Calculated properties

hexagonal RuSc6Te2 in P-62m / r2SCAN / ΔEf: -0.79 eV per atom
tetragonal ZrLuGe in P4/nmm / r2SCAN / ΔEf: -0.77 eV per atom